Computed values

Crystal & Symmetry & Method & Result \\
\hline
hexagonal LiMn$_6$P$_4$ & P-6m2 & r²SCAN & d$_{NN}$(Mn–P) 2.28 Å; d$_{NN}$(Li–P) 2.70 Å \\
RbLuF4 & Cmcm & r²SCAN & d$_{NN}$(Lu–F) 2.09 Å; d$_{NN}$(Rb–F) 2.86 Å \\
monoclinic TlLuGeSe$_3$ & P2$_1$/m & r2SCAN+rVV10 & d$_{NN}$(Ge–Se) 2.47 Å; d$_{NN}$(Lu–Se) 2.76 Å; d$_{NN}$(Tl–Se) 3.20 Å \\
K4Na2Si6O15 & C2/c & r²SCAN & d$_{NN}$(Si–O) 1.57 Å; d$_{NN}$(Na–O) 2.28 Å; d$_{NN}$(K–O) 2.61 Å \\